{"formula": "monoclinic Nb2Sc3C4", "sg": "C2/m", "xc": "r2SCAN", "ρλ along the worst axis [×10⁻¹⁶ Ω m²]": 36.3}
{"formula": "Co5PdPt6", "sg": "Cmmm", "xc": "r2SCAN", "ρλ along the worst axis [×10⁻¹⁶ Ω m²]": 15.4, "spin polarization of the current [%]": 60}
{"formula": "orthorhombic SnGa2Ag8", "sg": "Imm2", "xc": "r2SCAN", "ρλ along the worst axis [×10⁻¹⁶ Ω m²]": 18.2}
{"formula": "trigonal BiY3Se2", "sg": "P-3m1", "xc": "r2SCAN+rVV10", "ρλ along the worst axis [×10⁻¹⁶ Ω m²]": 36.0}
{"formula": "orthorhombic Zn2La2Si3", "sg": "Cmcm", "xc": "r2SCAN", "ρλ along the worst axis [×10⁻¹⁶ Ω m²]": 40.2}
{"formula": "monoclinic Zn3NiBa3", "sg": "C2/m", "xc": "r2SCAN", "ρλ along the worst axis [×10⁻¹⁶ Ω m²]": 35.4}
{"formula": "LaTi2Ga4", "sg": "I4/mmm", "xc": "r2SCAN", "ρλ along the worst axis [×10⁻¹⁶ Ω m²]": 26.4}
{"formula": "rhombohedral Au6PdBa12", "sg": "R-3", "xc": "r2SCAN", "ρλ along the worst axis [×10⁻¹⁶ Ω m²]": 55.6}
{"formula": "orthorhombic SnCoLa4Sb", "sg": "Cmcm", "xc": "r2SCAN", "ρλ along the worst axis [×10⁻¹⁶ Ω m²]": 72.3}
{"formula": "Sr5Cu3", "sg": "I4/mcm", "xc": "r2SCAN", "ρλ along the worst axis [×10⁻¹⁶ Ω m²]": 40.9}
{"formula": "tetragonal Co2Zr2Sc", "sg": "P4/mbm", "xc": "r2SCAN", "ρλ along the worst axis [×10⁻¹⁶ Ω m²]": 26.8}
{"formula": "La3IrIn3Si2", "sg": "P-62m", "xc": "r2SCAN", "ρλ along the worst axis [×10⁻¹⁶ Ω m²]": 61.4}
{"formula": "tetragonal PdRhSrSi2", "sg": "I-4m2", "xc": "r2SCAN", "ρλ along the worst axis [×10⁻¹⁶ Ω m²]": 17.3}
{"formula": "LaRh6GeSb3", "sg": "P-6m2", "xc": "r2SCAN", "ρλ along the worst axis [×10⁻¹⁶ Ω m²]": 20.1}
{"formula": "monoclinic CrMn2Se6", "sg": "C2/m", "xc": "r2SCAN+rVV10", "ρλ along the worst axis [×10⁻¹⁶ Ω m²]": 89.4, "spin polarization of the current [%]": 27}
{"formula": "orthorhombic Ni3CoFe", "sg": "Cmcm", "xc": "r2SCAN", "ρλ along the worst axis [×10⁻¹⁶ Ω m²]": 9.81, "spin polarization of the current [%]": 72}